Computed values

DFT-r2SCAN gives a (112)-oriented Y<sub>4</sub>Si<sub>3</sub>H<sub>4</sub>Br<sub>4</sub>F<sub>10</sub> surface in P-1, No. 2 (remark: may be polar) a surface energy of 0.36 J/m2.
DFT-r2SCAN gives a (110)-oriented AuKO<sub>2</sub> surface in Pmmm, No. 47 a surface energy of 0.31 J/m2.
DFT-r2SCAN gives a (111)-oriented Sn<sub>2</sub>Rb<sub>2</sub>O<sub>3</sub> surface in P4<sub>2</sub>/nnm, No. 134 (remark: perhaps lowered by a distortion) a surface energy of 0.47 J/m2.
DFT-r2SCAN predicts that a (10-12)-oriented HfSc<sub>4</sub>P<sub>5</sub> surface in P6<sub>3</sub>/mmc, No. 194 has a surface energy of 1.35 J/m2.